DFT results

## La on Si's site near the interface of SiO2 on Si0.75Ge0.25(001) strained to Si, 1.7 Å into the amorphous SiO2 from interface 1, at a site bonded to 4 O
DFT-HSE06 results
remark: one site in one model; shallow levels aren't counted
charge state with the lowest formation energy at every Fermi level in the Si₀.₇₅Ge₀.₂₅ gap: -1 e